First-principles data

gaseous AlMeI2, name: diiodo(methyl)aluminium; binary-encounter-Bethe (BEB) theory on Hartree-Fock orbitals with an ωB97M-V threshold (remark: not checked against measurements); σ_ion (total, electron impact, 70 eV): 15.8 Å²; σ_ion (total, electron impact, 100 eV): 14.5 Å²; σ_ion (total, electron impact, 200 eV): 10.6 Å²; σ_ion (total, electron impact, 500 eV): 5.84 Å²; σ_ion (total, electron impact, 1000 eV): 3.45 Å²
gas-phase reaction SbH2(iPr) → SbH + C3H8; transition-state theory on CCSD(T)//PBE0-D3(BJ) (remark: not checked against measurements; the products need a change of spin); log10 k∞ (s⁻¹) at 200 °C: -5.7; log10 k∞ (s⁻¹) at 300 °C: -2.4; log10 k∞ (s⁻¹) at 400 °C: 0.0
gas-phase reaction Se(NCO)2 → Se(NCO) + NCO; ωB97M(2)//PBE0-D3(BJ) (remark: not checked against measurements); bond dissociation energy at 298 K (as an enthalpy): 257.1 kJ/mol
gas-phase reaction ZnMe(CF3) → Zn(CF3) + Me; a collision-limit estimate on ωB97M-V//PBE0-D3(BJ) (remark: not checked against measurements); log10 of the upper limit to the high-pressure-limit rate constant (s⁻¹) at 200 °C: -16.6; log10 of the upper limit to the high-pressure-limit rate constant (s⁻¹) at 300 °C: -10.6; log10 of the upper limit to the high-pressure-limit rate constant (s⁻¹) at 400 °C: -6.3
Ir(CH2CHCH2)(CO)3* + H* -> Ir(CO)3* + CH3CHCH2* on Ir (111); harmonic transition-state theory on RPBE//rev-vdW-DF2 (remark: the saddle is only one stage's, and another may be higher; a lower path, on which other bonds change too, may exist; the barrier may be far too high, as the path may not begin at the reactant's lowest pose; DFT didn't follow the whole path); log10 of the backward rate constant in site⁻¹ s⁻¹ at 300 °C and unit coverages: -5.0
atomic H adsorbed on Mo(110), with half a layer of O in threefold hollows (2×1), coverage 0.89 per nm²; r2SCAN+rVV10; distortion energy of the surface on adsorption: 0.04 eV; interaction energy of adsorbate and substrate frozen in their adsorbed geometries: -2.84 eV; nonlocal vdW term of the adsorption energy: -0.05 eV; ZPE change on adsorption: 0.17 eV; highest harmonic wavenumber of the adsorbate: 1297 cm^-1
Ta30Si45N25 as a non-crystalline solid, melt-quenched; LDA on PBEsol geometries (remark: a learned potential made the glass); electronic density of states at the Fermi energy: 0.34 states/(eV atom)
amorphous mixed oxide of indium, gallium and zinc in the atomic proportions 5:1:6, O atom (bonded to 3 In and 1 Zn; 3.84 Å from the defect) at an O vacancy holding one H (charge -1; as H on metal; the missing O was bonded to 1 In, 1 Ga and 2 Zn; nearest metals Zn at 1.9 Å, Ga at 1.9 Å, In at 2.2 Å, Zn at 2.3 Å and Zn at 3.4 Å); DFT-r2SCAN (remark: not checked against measurements; a learned potential made the glass; it may ionize in a larger cell; metals trap two of the electrons, and in HSE06 such forms are almost never as stable as charge +1; without the cell's charged background, about 0.2 eV higher per unit of positive charge; with the core hole its sign may differ); initial-state O 1s core-level binding energy shift relative to the O average in the defect-free film: -0.09 eV; O 1s BE shift (initial state only, same atom, defective minus pristine): 0.04 eV
gas-phase dissociative electron attachment e⁻ + Sn(OH)(Me-amd) → Sn(Me-amd)⁻ (rearranged) + OH, Me-amd: N,N'-dimethylacetamidinato; B2GP-PLYP-D3(BJ)//ωB97X-D3(BJ) (remark: not checked against measurements; a ground state's spin is unsure); 0 K thermochemical threshold energy: 3.88 eV
[Ga(C6H5O2)(H2O)4]²⁺ complex in water, octahedral, singlet, ligand bound by 1 phenolic O and 1 phenolic OH, protonated at coordinated phenolic O; ligand, in any protonation state: catecholate; ωB97M-V/SMD//B3LYP-D4 with no outer waters; HOMO energy level (E_HOMO): -8.432 eV; E(LUMO) (may correspond to a diffuse state): 0.200 eV; solvation free energy (continuum model): -994.7 kJ/mol; dipole moment about the center of mass: 23.12 D
wurtzite-type GaN with zinc substituted on 4.17% and titanium on 4.17% of the cation sites, stress-free, one quasi-random Ga44Zn2Ti2N48 cell, uniform polarization reversal through the layered hexagonal structure; DFT-r2SCAN (remark: the same calculation in r2SCAN+rVV10 missed its lab check; real films switch at far lower fields); intrinsic switching field from the maximum slope of the energy path, forward: 36.4 MV/cm; ideal coercive field from the steepest point of the switching energy profile, backward: 35.8 MV/cm
methyl-terminated amorphous SiO2 with residual OH (2.8 Si-CH3 and 1.4 OH per nm²), a model of SiOCH, reaction OH* + OctSH → C8H17S* + H2O (OctSH = 1-octanethiol), 2.90 nm² cell, gas at 10 Pa; transition-state theory on r2SCAN+rVV10 (remark: this method missed its lab check on sticking probabilities; one patch of a glass that a learned potential made; the slab may have a lower form); base-10 logarithm of the per-site net rate in s⁻¹ at 150 °C, assuming no competing reactions: -12.0; base-10 logarithm of the per-site net rate in s⁻¹ at 250 °C, assuming no competing reactions: -10.4; base-10 logarithm of the per-site net rate in s⁻¹ at 350 °C, assuming no competing reactions: -9.3; base-10 logarithm of the per-site net rate in s⁻¹ at 450 °C, assuming no competing reactions: -8.5
fragmentation of surface-bound Ti(CH3)2 into surface-bound Ti(CH3) and CH3 on the Si-terminated (021) plane of C49-type TiSi2 (a shortest, b longest); r2SCAN+rVV10//rev-vdW-DF2 (remark: this method puts whole depositions too far uphill; a bond is so stretched that an adsorbate may be little more than its pieces); ΔE_rxn (species adsorbed separately): -0.69 eV
hydrogen-terminated silicon (110) with one Si-H bond per top-layer atom, etch step (*Si)(*SiH)SiF2 + HCl(g) → (*Si)SiClF2 + *SiH2 (HCl breaking the Si-Si chain bond; once the site has reacted with 1 HF), 1.25 nm² cell; HSE06-D3(BJ)//r2SCAN+rVV10 (remark: its k-points omit Γ, so the gap may be too wide); calculated pre-reaction bandgap of the thin slab with surface states: 2.49 eV; vacuum-aligned HOMO level of the starting slab: -5.75 eV; vacuum-referenced lowest unoccupied eigenvalue of the slab prior to the step: -3.26 eV; calculated HOMO–LUMO gap of the thin slab at the transition state, including surface states: 2.38 eV; calculated band gap of the thin slab with adsorbed products, including surface states: 2.34 eV
gas-phase reaction TiI4 + HCOOH → Ti(HCOO)I3 + HI; ωB97X-D3(BJ); length of the reacting Ti–I bond in the first reactant: 2.49 Å; Mayer bond order of the reacting Ti-I bond in the first reactant: 1.33; atomic charge of Ti in the first reactant from Hirshfeld population analysis: 0.17 e; R_H–O (reacting bond in reactant 2): 0.97 Å; Mayer bond order in reactant 2 of the H–O bond involved in the reaction: 0.95
wet-etch step in which HCl in water breaks the Zr-O bond of the ZrO2 cluster model Zr(OH)3-OZr(OH)3, 3 further explicit waters, etchant at 1 mol/L, its parts already together, a path on which the metal first binds the new group; r2SCAN-D4/SMD//B3LYP-D4 (remark: this method missed its lab check; includes the metal's uptake of water; the metal may hold too few waters; forms with a further bridge, which can be much lower, were left out); ΔGRC relative to isolated reactants (T = 25 °C): -92.2 kJ/mol; first transition-state free energy referenced to the reactants at infinite separation (zirconium–chlorine bond formation, 25 °C): -76.9 kJ/mol; free energy at 25 °C of the intermediate with the bond unbroken and a new non-aqua ligand on the metal centre, relative to the isolated reactants: -104.7 kJ/mol; G_rel(TS2) at 25 °C (Zr–O bond rupture, isolated reactants = 0): -63.0 kJ/mol; Gibbs energy ΔG of the post-reactive complex relative to the reactants at infinite separation (25 °C): -76.3 kJ/mol